PBEsol on HSE06 geometries run on amorphous Al2O3 on amorphous In3GaZn2O8, O vacancy (charge 0; 3.3 Å into the amorphous Al2O3 from the interface; nearest its centre are Al at 1.8 Å, Al at 1.8 Å and Al at 1.9 Å) in a stack (remark: atoms' shifts narrowly missed their lab check; one small model of the interface) finished: defect-induced initial-state O 1s core-level shift for one atom 2.7 Å from the defect center = 0.26 eV, defect-induced initial-state O 1s core-level shift for one atom 2.8 Å from the defect center = 0.23 eV, defect-induced initial-state O 1s core-level shift for one atom 2.9 Å from the defect center = 0.19 eV, defect-induced initial-state O 1s core-level shift for one atom 3.0 Å from the defect center = 0.10 eV, defect-induced initial-state Al 2p core-level shift for one atom 3.1 Å from the defect center = 0.22 eV, change in O 1s binding energy on introducing the defect (initial-state model, 2-atom average at 3.1 Å from the defect centre) = 0.08 eV
r2SCAN+rVV10 run on Ca/Ti co-substituted wurtzite AlN with cation-site fractions of 16.7% Ca and 16.7% Ti, ε = +1% (biaxial), (0001) film, Al32Ca8Ti8N48 SQS supercell, collective wurtzite-to-wurtzite inversion via the layered-hexagonal geometry (remark: this method missed its lab check; real films switch at far lower fields) finished: forward intrinsic coercive field (maximum-slope estimate from the switching path) = 26.9 MV/cm, intrinsic coercive field from the maximum slope of the switching path, backward = 25.2 MV/cm
harmonic transition-state theory on rev-vdW-DF2 run on dissociation of adsorbed CH2CHNH2 into CHCHNH2* and H* on Al-terminated NiAl(100) (remark: this method missed its lab check on barriers) finished: log10 k_fwd (s⁻¹) at 200 °C = 0.8, log10 k_fwd (s⁻¹) at 300 °C = 3.0, log10 k_fwd (s⁻¹) at 400 °C = 4.5, base-10 logarithm of the per-site reverse rate constant in s⁻¹ at 300 °C and unit coverages = 0.1, log10 of the reaction probability per gas-surface collision at 300 °C = 0.0
rev-vdW-DF2//r2SCAN+rVV10 run on Si(001)-(2×1)-H surface, reaction Si(SiH3)4(g) + H* → Si(SiH3)3* + SiH4(g) (exchange with a surface group; the two bonds swap partners) at a surface Ge atom next to Si, 2.36 nm² supercell (remark: not checked against measurements) finished: ΔE_ads before reaction (negative if bound) = -0.53 eV, reaction energy after desorption of the gaseous product, relative to the separated reactants = -0.71 eV
rev-vdW-DF2 run on amorphous InGaZnO4 with 6.9 OH per nm², band of the bend of OH bonded to Ga and In (mixed with the bend of OH bonded to two Zn; the 3rd highest in wavenumber of 4 such; one mode per cell) at the reacting site before the step O-H* + WF6 → O-WF5* + HF, 1.2 nm² cell (remark: such values missed their lab check in r2SCAN+rVV10; one small patch, and a learned potential made the glass) finished: ν̃_harm = 797 1/cm
r2SCAN+rVV10 run on initially adsorbate-free hexagonal La2O3(0001) bearing 1.7 adsorbed HBr per nm², reaction HBr(g) → HBr(surface, split or whole), 1.20 nm² supercell (remark: not checked against measurements) finished: ΔE_r averaged over coverage from 0 to this value = -2.22 eV, mean energy of reaction for raising the coverage from 0.8 per nm² to this value = -2.34 eV
r2SCAN-D4//ωB97X-D3(BJ) run on gaseous W(CO)4(PMe3), name: tetracarbonyl(trimethylphosphine)tungsten (remark: not checked against measurements) finished: vertical ionization energy = 7.54 eV, adiabatic ionization energy = 7.42 eV, vertical electron affinity = 1.47 eV, adiabatic electron affinity E_ea = 1.76 eV, vertical detachment energy (VDE) of the anion = 1.94 eV
r2SCAN with semicore states run on amorphous Ga-Zn oxide (Ga:Zn = 1:5), Zn atom (bonded to 5 O at 2.00 to 2.11 Å), defect-free, quenched sample 3 (remark: such values missed their lab check; a learned potential made the glass) finished: ⁶⁷Zn NMR quadrupolar coupling parameter C_Q = 10.9 MHz